Computed values

LiPd2Cu (Fm-3m) by DFT-PBE -> electronic DOS in a window of about ±0.4 eV centered on the Fermi energy 0.482 states/eV per atom
HfZr3N4 (Pm-3m), Ti(Hf), 1 out of 4 by DFT-PBEsol -> electronic DOS in a window of about ±0.4 eV centered on the Fermi energy 0.312 states/eV per atom
Cd3Se2Te (P-3m1), Bi(Te), 1 out of 4 by DFT-PBE -> electronic DOS in a window of about ±0.4 eV centered on the Fermi energy 0.256 states/eV per atom
C15 HfW2 (Fd-3m) by DFT-PBE -> electronic DOS in a window of about ±0.4 eV centered on the Fermi energy 0.455 states/eV per atom